First-principles data

Task: estimate the TM result for a neutral indium monovacancy (8-fold site) in GaIn₅F₈ (space group I4̄) (28-atom cell).
Answer: calculated widest gap near the Fermi level 0.952 eV and calculated gap between filled and empty levels 0.000 eV

Task: estimate the DFT-PBEsol result for the (10-10) surface of Al2O3 (space group P63/mmc) (7.8 Å film).
Answer: calculated smallest direct gap 2.767 eV
Experiment gives bulk Al2O3 (sapphire, R-3c) a band gap of 9.0 eV (300 K).

Task: estimate the DFT (r2SCAN) result for a vanadium-on-zirconium substitution in PdZrSi (space group Pnma) (1 in 8).
Answer: net spin moment of the cell 0.952 μB and largest spin moment on one atom 1.663 μB

Q: What does DFT (r2SCAN) give for P substituting for Se (6-fold site) in Y4Se3O2 (space group C2/m) (1 in 9)?
A: The lattice constant a is 12.69 Å, the lattice constant b is 3.900 Å, the lattice constant c is 8.836 Å, the mean distance from the doped site to its 6 nearest neighbours is 2.736 Å and the change in volume per atom is 0.446 %.